First-principles data

* Pt2CaB (P6_222): r²SCAN+rVV10 shear modulus 47 GPa, Young's modulus E 127 GPa
* rock-salt lanthanum mononitride (Fm-3m), temperature: 600, bands: hse06, doping: 19: Boltzmann transport at a constant relaxation time (r²SCAN's bands fitted to HSE06's, with spin-orbit coupling) p-type Seebeck coefficient S (10¹⁹ cm⁻³, 600 K, CRTA) 487 μV K⁻¹, conductivity effective mass m*c for 10¹⁹ cm⁻³ p-type doping at 600 K 0.71 mₑ, complexity factor at 600 K under 10¹⁹ cm⁻³ hole doping 5.5, (S²σ)_max for hole doping (CRTA, τ = 10 fs, T = 600 K) 75.0 μW/(cm K²), (S²σ)_max for hole doping along the highest-PF axis (CRTA, τ = 10 fs, T = 600 K) 75.0 μW/(cm K²), peak σS² along the most favourable axis relative to σS² along the least favourable axis at equal p-type doping (600 K) 1.0
* Pt3Zr3Hf2 (P6_3/mcm): r²SCAN mean atomic volume 19.7 Å³/atom
* ThHf2O6 (C2/m): PBE0, of the electrons alone, at long wavelengths linear birefringence 0.062, optical index n 1.943